HSE06 predicts that B substituting for Ge in Ge2As2Te5 (space group P-3m1) (1 in 8) (remark: doubtful: the step to a band edge, which was taken from another method's bands, may not hold here) has a theoretical occupied-unoccupied gap of 0.000 eV.

PBE predicts that the (110) surface of Mg2ZnPd (space group Fm-3m) (11.4 Å film) has a D(E) averaged from about 0.2 eV below to about 0.2 eV above EF of 0.400 states/eV per atom.